DFT results

| Compound | Case | Method | r_min(Si–N), centre to ligand [angstrom] | Upper end of the range of central Si to ligand N distances [angstrom] | IAO partial charge of the central Si atom [e] | QTAIM charge on the central Si [e] |
|---|---|---|---|---|---|---|
| gaseous Si(NMe2)3(hmds) | hmds: bis(trimethylsilyl)amido | PBE0-D3(BJ) | 1.722 | 1.738 | 1.48 | 3.15 |